## BaNi8Al10 [P4/mmm]
DFT-r2SCAN results
enthalpy of formation: -0.5 eV/atom

## Y7Bi3O10Cl10 [Pm]
PBE0 results
computed E_gap: 5.6 eV